{"compound": "Ge7Si3", "space_group": "R3m, #160", "method": "PET-OMAD-S (machine-learned potential)", "volume [Å³/atom]": 21.8}
{"compound": "PdPtAgGa", "space_group": "I4/mmm, #139", "method": "HISS", "calculated band gap [eV]": 0.00}
{"compound": "Zr2Sn", "space_group": "I4/mcm, #140", "method": "r²SCAN", "lowest optical phonon at the zone centre (negative if imaginary) [cm⁻¹]": 70.34}
{"compound": "GaAlB2P4", "space_group": "Amm2, #38", "system": "ε_biax = -3% in the (001) plane", "method": "TASK", "calculated band gap [eV]": 0.80}
{"compound": "Ti4Ni3", "space_group": "P6/mmm, #191", "method": "r²SCAN", "volume [Å³/atom]": 13.6}
{"compound": "MgCdZn3Se5", "space_group": "Imm2, #44", "method": "PET-MAD-S 1.6 (machine-learned potential)", "shear modulus (Hill average) [GPa]": 23.59, "Young's modulus (Hill average) [GPa]": 61.95, "Poisson's ratio (Hill average)": 0.313, "longitudinal speed of sound in a polycrystal [km/s]": 4.196, "transverse speed of sound in a polycrystal [km/s]": 2.190, "elastic Debye temperature [K]": 250.9}
{"compound": "K2TaNbO6", "space_group": "R3, #146", "method": "GGA-PBEsol", "volume [Å³/atom]": 15.0}
{"compound": "NaBrF4", "space_group": "I-4, #82", "method": "DFT-LDA", "mean electronic relative permittivity": 2.007, "long-wavelength refractive index (mean over directions)": 1.417, "birefringence (extraordinary less ordinary index)": -0.208}
{"compound": "rock-salt GaN", "space_group": "Fm-3m", "system": "+3% biaxial strain in the (110) plane", "method": "r²SCAN", "calculated smallest direct gap [eV]": 2.512, "experimental value": "unstrained GaN (2H, P63mc): band gap 3.39 eV (direct)"}
{"compound": "BaPd4O8", "space_group": "R-3m, #166", "method": "DFT-LDA", "formation energy [eV/atom]": -1.15}
{"compound": "Sr2Sc2Si2PN5", "space_group": "P1, #1", "method": "r2SCAN+SOC", "electron effective mass [m_e]": 1.93}
{"compound": "Pb7Sn3", "space_group": "C2/m, #12", "system": "in the In7Sn3 lattice", "method": "SevenNet-0 (machine-learned potential)", "remark": "doubtful: it relaxed to a cell whose proportions differ from the given one's by over 8%; without LO-TO splitting", "highest zone-center phonon [cm-1]": 85}
{"compound": "PtRhCuAl3", "space_group": "Pmm2", "method": "PET-OMAD-S (machine-learned potential)", "bulk modulus [GPa]": 136}
{"compound": "Hf3In", "space_group": "Pm-3n", "method": "MS-PBEl", "density of states within about 0.2 eV of the Fermi level [states/eV per atom]": 0.828}
{"compound": "Sc2InGaN4", "space_group": "Amm2, #38", "system": "uniaxially strained by -3.6% along [100], zero transverse strain", "method": "AK13", "calculated band gap [eV]": 2.22}
{"compound": "WMoPtAl", "space_group": "F-43m", "method": "HISS", "lowest optical phonon at the zone centre (negative if imaginary) [cm⁻¹]": 134.8}